Calculated properties

* AlGaSe5 (I-4), at 1.5 GPa: DFT-r2SCAN (remark: without LO-TO splitting) highest Γ-point phonon frequency 389 cm^-1
* Ge2SSe2Te (P3m1): r²SCAN+rVV10 mean atomic volume 23.4 Å^3/atom
* Sc2GaAlN4 (P2/m), +2% uniaxial strain along [100]: B3PW91 calculated smallest direct gap 2.688 eV
* tetragonal K2AlH5 (P4/mmm, #123): evGW0@PBEsol calculated smallest direct gap 5.264 eV